Task: estimate the PBE0-D3(BJ)//ωB97X-D3(BJ) result for the Fe(NO)⁻ + CO⁺ ion-pair channel of gas-phase Fe(CO)(NO) under electron impact (remark: not checked against measurements).
Answer: reaction threshold energy from thermochemistry at 0 K 14.26 eV

Task: estimate the PBEsol on HSE06 geometries result for the vacancy–Ti complex (V_{O}–Ti_{Hf}) in monoclinic HfO2 [P2_1/c, no. 14] (charge 0, spin 1, on the O site with 3 Hf at a mean 2.08 Å, about C1 symmetry, nucleus: Hf with 7 O at 2.05 to 2.25 Å, 6.19 Å from the atom with the most spin) (remark: hardly checked against measurements for such a metal; the isotropic part lacks core polarization).
Answer: A_iso(¹⁷⁷Hf) 6.00 MHz and b(¹⁷⁷Hf) in A∥ = a + 2b 0.23 MHz